First-principles data

r2SCAN+U run on Na3CeI6 (space group C2) finished: mean Bader charge (Na) = 0.87 e, mean Bader charge (Ce) = 1.88 e, mean Bader charge (I) = -0.75 e
r2SCAN+rVV10 run on monoclinic Br5CaCdRb (space group C2/c, no. 15) finished: mean Bader charge (Rb) = 0.86 e, mean Bader charge (Ca) = 1.57 e, mean Bader charge (Cd) = 1.04 e, mean Bader charge (Br) = -0.69 e